Y3AsS2(10-10) surface (space group P-3m1) (10.2 Å film) was studied in SOGGA (remark: doubtful: it includes the strain energy of another functional's geometry), where its surface energy equals 1.37 J/m².
ZrCo3B2 (space group R-3m) was studied in r2SCAN+rVV10+SOC, where its density of states within about 0.4 eV of the Fermi level equals 0.495 states/eV per atom.
HfFeP(100) surface (space group Pnma) (15.5 Å film) was studied in r2SCAN meta-GGA, where its work function equals 4.81 eV.
The (001) surface of CeSI (cerium sulfide iodide) (space group Pbca) (3.7 Å film) was studied in DFT (PBEsol), where its largest spin moment on one atom equals 0.954 μB.